Compound & Symmetry & System & Functional & Remark & Result & experiment \\
\hline
In3 O6 Sc1 & R3 & +2% strain along [11$\bar{2}$0], no Poisson relaxation & DFT-LDA & - & stress along the uniaxial loading direction (positive for tension) 5.964 GPa & - \\
Li1 Mg6 Mn1 O8 & P4/mmm & (100) plane strained biaxially by +2%, remaining dimensions unchanged & DFT (PBEsol) & - & average distance from each atom to its closest neighbor 2.047 angstrom; shortest Li–X distance (X in the first shell) 2.098 angstrom; maximum distance from Li to its first-shell neighbors 2.361 angstrom & - \\
Ba1 Bi1 Ca1 O6 Y1 & F$\bar{4}$3m & - & MACE-MPA-0 (machine-learned potential) & - & volume per atom 16.1 Å^3/atom & - \\
MoP & P-6m2 & at 2.5 GPa & DFT (PBE) & - & length of lattice vector a 3.227 angstrom; unit-cell edge length c 3.187 angstrom; theoretical density 7.334 g/cm^3; average distance from each atom to its closest neighbor 2.452 angstrom; shortest Mo–X distance (X in the first shell) 2.452 angstrom; maximum distance from Mo to its first-shell neighbors 2.452 angstrom & MoP (P-6m2) at ambient pressure: density = 7.34 g/cm³; MoP (hP2, P-6m2) at ambient pressure: a = 3.23 Å \\
Pb1 Se1 & Fm$\bar{3}$m & using the PbS cell parameters & r2SCAN meta-GGA & - & calculated bandgap 0.30 eV & unstrained Pb1 Se1 (halite, Fm-3m): band gap = 0.27 eV \\
HfSSe & P3m1 & +1.5% uniaxial strain along [1-100], other dimensions held & DFT (PBE) & - & calculated minimum vertical band gap 1.470 eV & - \\
rock-salt MgSe & - & +0.75% [110] uniaxial strain & DFT (PBE) & - & strain energy per atom 0.368 meV/atom; stress along the uniaxial loading direction (positive for tension) 0.748 GPa & - \\
As1 In2 P1 & F$\bar{4}$3m & - & GFN1-xTB (tight binding) & without LO-TO splitting & highest phonon wavenumber at q = 0 (without LO–TO splitting) 327 cm-1 & - \\